Calculated properties

## Ti2N (P42/mnm), Co on Ti's site
RPBE on r2SCAN geometries results
magnetic moment of Co: 0.7 μB

## one Ga atom on free-standing monolayer 1H-MoS2 with a 21.8° tilt boundary of pentagons and heptagons, with Mo-Mo bonds
rev-vdW-DF2 on r2SCAN+rVV10 geometries results
remark: the same calculation in r2SCAN+rVV10 missed its lab check
binding energy (at its deepest site, against the free atom, positive if bound): 2.71 eV
energy relative to the free atom (at the transition state for passing through): -2.13 eV
energy relative to an adatom on the pristine sheet (at its deepest site): -1.40 eV
energy relative to an adatom on the pristine sheet (at the transition state for passing through): -0.82 eV